DFT results

Q: What does vdW-DF2 give for Fe2CoNiGe8 [Immm, orthorhombic]?
A: The density of states within about 0.4 eV of the Fermi level is 0.386 states/eV per atom, the spin polarisation near the Fermi level is 26.01 % and the largest spin moment on one atom is 0.631 μB.

Task: estimate the HSE result for the point defect V_N^0 in Mg4In2N [I41/amd, tetragonal] (28 atoms/cell).
Answer: density of states within about 0.4 eV of the Fermi level 0.209 states/eV per atom

Task: estimate the MS0 result for the point defect Zn_In in HfPdAgIn [F-43m, cubic] (1 out of 8).
Answer: density of states within about 0.4 eV of the Fermi level 0.410 states/eV per atom

Task: estimate the HSEsol result for Ti4N3 [Cmmm, orthorhombic].
Answer: density of states within about 0.4 eV of the Fermi level 0.386 states/eV per atom

Q: What does optB88-vdW give for W2STe3 [Pm, monoclinic]?
A: The density of states within about 0.4 eV of the Fermi level is 0.256 states/eV per atom.

Q: What does r²SCAN give for the point defect N_C in Mo2PtC [P-3m1, trigonal] (1 out of 9)?
A: The density of states within about 0.4 eV of the Fermi level is 0.668 states/eV per atom.

Q: What does MS1 give for Ti2Ta2Ge3Si5 [C2, monoclinic]?
A: The density of states within about 0.4 eV of the Fermi level is 0.304 states/eV per atom.

Task: estimate the HSE12s result for Cu substituting for Rh (site 2 of 2) in NbRh [P2/m] (1 in 12) (remark: doubtful: the cell isn't fully relaxed).
Answer: density of states within about 0.4 eV of the Fermi level 0.441 states/eV per atom

Task: estimate the r²SCAN result for the point defect V_Ba^0 in BaHg2 [Imma, orthorhombic] (24 atoms/cell).
Answer: density of states within about 0.4 eV of the Fermi level 0.750 states/eV per atom

Task: estimate the LDA result for Co2PtAl3 [P2/m, monoclinic].
Answer: density of states within about 0.4 eV of the Fermi level 0.474 states/eV per atom

Q: What does r2SCAN+D4 give for Sr2AgGa [Amm2, orthorhombic]?
A: The density of states within about 0.4 eV of the Fermi level is 0.740 states/eV per atom.

Q: What does LDA give for HfFe2Ni3 [Imm2, orthorhombic]?
A: The density of states within about 0.4 eV of the Fermi level is 1.013 states/eV per atom, the spin polarisation near the Fermi level is -46.37 % and the largest spin moment on one atom is 2.158 μB.

Task: estimate the GGA-PBEsol result for LuCuO3 [R-3c, rhombohedral].
Answer: density of states within about 0.4 eV of the Fermi level 0.281 states/eV per atom

Q: What does HSE give for the point defect Ga_Pt (next to 8 Al, 1 Cu, 4 Ni and 1 Pt) in Pt2Ni3CuAl6 [Cm, monoclinic] (1 out of 6)?
A: The density of states within about 0.4 eV of the Fermi level is 0.197 states/eV per atom.

Q: What does rMS-RPBEl give for the point defect O_B in CrB-type NiB (with 25% oxygen)?
A: The density of states within about 0.4 eV of the Fermi level is 0.483 states/eV per atom.

Task: estimate the LDA result for the point defect As_P in InAl3N3P [P3m1, trigonal] (1 out of 4).
Answer: density of states within about 0.4 eV of the Fermi level 0.081 states/eV per atom

Task: estimate the HSE result for the point defect Ti_Zr (next to 2 C and 4 N) in Hf3Zr3CN3 [P1, triclinic] (1 out of 9).
Answer: density of states within about 0.4 eV of the Fermi level 0.412 states/eV per atom

Q: What does r2SCAN+rVV10 give for the point defect Al_Si (4-fold site) in RuPdSi4 [R-3m, rhombohedral] (with 6.25% aluminum)?
A: The density of states within about 0.4 eV of the Fermi level is 0.385 states/eV per atom.

Task: estimate the r2SCAN+D3(BJ) result for MoWVSnS8 [Cm, monoclinic].
Answer: density of states within about 0.4 eV of the Fermi level 0.209 states/eV per atom, spin polarisation near the Fermi level 34.53 %, largest spin moment on one atom 1.234 μB and energy of mixing from W2VSnS8 and Mo2VSnS8 in the Imm2 structure -1.498 meV/atom

Task: estimate the AM05 result for the point defect Ta_Hf^0 (3-fold site) in Hf2Ta2C3 [R3m, rhombohedral] (28 atoms/cell) (remark: doubtful: the average over energy may be far from the value at the Fermi level itself, and can even change the other way).
Answer: density of states within about 0.4 eV of the Fermi level 0.427 states/eV per atom

Q: What does r2SCAN+SOC give for the point defect Ga_Ge (4-fold site) in Sr2MgRh4Ge3 [C222, orthorhombic] (1 out of 9)?
A: The density of states within about 0.4 eV of the Fermi level is 0.390 states/eV per atom.

Task: estimate the TM result for a neutral Al vacancy (site 2 of 3) in Zr2NiAl8 [P4/mmm] (33-atom cell).
Answer: density of states within about 0.4 eV of the Fermi level 0.355 states/eV per atom

Task: estimate the GGA-PBEsol result for Nb3Ru [Pm-3n, cubic].
Answer: density of states within about 0.4 eV of the Fermi level 0.767 states/eV per atom

Q: What does r²SCAN give for the point defect Hf_Zr in ZrNb3C2N2 [P4/mmm, tetragonal] (1 out of 4)?
A: The density of states within about 0.4 eV of the Fermi level is 0.380 states/eV per atom.